First-principles data

crystal, symmetry, theory, remark, highest optical phonon frequency at Γ [cm-1]
Co2IrAl4, R-3m, MACE-MPA-0 (machine-learned potential), without LO-TO splitting, 342
Ba3SrPb2O6, P-3m1, PBEsol, without LO-TO splitting, 613